{"formula": "amorphous InGaO_x (In/Ga = 1/2)", "case": "O atom (bonded to 3 Ga; 3.05 Å from the defect) at an O vacancy with one H 4.3 Å away (charge +1; as H on metal; the missing O was bonded to 1 In and 2 Ga; the metals nearest to the vacant site are Ga at 1.9 Å, In at 2.0 Å, Ga at 2.3 Å, In at 2.9 Å and Ga at 3.5 Å)", "xc": "LAK on r2SCAN geometries", "remark": "such values missed their lab check; a learned potential made the glass", "electric quadrupole coupling constant C_Q of the O-17 nucleus [MHz]": 6.15}
{"formula": "aqueous oxidation of the Si-As bond of Si(OH)3-AsH2 (a cluster model of arsenic-doped silicon) by peracetic acid", "case": "3 further explicit waters, etchant at 1 mol/L, a second alternative to the lowest path found, multistep oxidation", "xc": "PBE0-D3(BJ)/SMD//B3LYP-D4", "remark": "this method missed its lab check", "Gibbs energy of activation at 25 °C taken as the largest increase from the reactants or any preceding minimum [kJ/mol]": 80.5}